| formula | symmetry | method | result |
|---|---|---|---|
| tetragonal aluminum tungsten oxide (Al₂WO₆) | P4₂/mnm, #136 | DFT-r2SCAN | hole mass (in the ab plane) 1.5 m_e; hole mass (along c) 2.2 m_e |
| triclinic C₈H₁₁N₅ | P1̄, #2 | r2SCAN+rVV10 | nearest neighbours (C–H) 1.08 Å; nearest neighbours (N–N) 1.18 Å; nearest neighbours (C–C) 1.21 Å; nearest neighbours (C–N) 1.33 Å |
| rhombohedral AtBr₂Rb | R3̄m, #166 | r2SCAN with spin–orbit coupling | valence spin splitting 0.00 meV; valence spin splitting coefficient α 0.00 eV Å; conduction spin splitting 0.00 meV; conduction spin splitting coefficient α 0.00 eV Å |
| orthorhombic scandium manganese boride (Sc₂MnB₆) | Pbam, #55 | DFT-r2SCAN | field gradient Vzz (Mn) 7.03 ×10²¹ V/m²; field gradient's asymmetry (Mn) 0.78; quadrupole coupling size (Mn) 56.1 MHz; highest NQR line (Mn) 15.4 MHz |
| orthorhombic ZrRhIrPt intermetallic | Pmmm, #47 | DFT-r2SCAN | reflectance (450 nm) 59 %; reflectance (550 nm) 49 %; reflectance (633 nm) 49 %; reflectance (650 nm) 50 % |
| tetragonal strontium indium sulfide (Sr₄InS₅) | I4, #79 | r2SCAN+rVV10 | nearest neighbours (In–S) 2.82 Å; nearest neighbours (Sr–S) 2.96 Å |
| rhombohedral sodium silver cerium bromide (NaAg₂CeBr₆) | R3, #146 | DFT-HSE06 | sizes of the largest moments within atomic spheres (Ce) 0.99 μB |
| cubic strontium indium oxide (Sr₆In₂O) | Fm3̄m, #225 | DFT-r2SCAN | formation energy -0.91 eV per atom |